Within RPBE, P diffusing along the Cu(111)/TiN(111) CSL interface (N termination) (commensurate 4:3 interface supercell, rotated 30°, TiN strained -2.4%/-2.4%) (remark: the same calculation in r2SCAN missed its lab check; an idealized interface) is found to have a migration barrier of the pair of substitutional P and a vacancy on Cu sites (along [-101]) of 0.92 eV, a migration barrier of the pair of substitutional P and a vacancy on Cu sites (along [1-21]) of 0.92 eV, a migration barrier of the P interstitial or interstitialcy (along [-101]) of 0.38 eV and a migration barrier of the P interstitial or interstitialcy (along [1-21]) of 0.38 eV.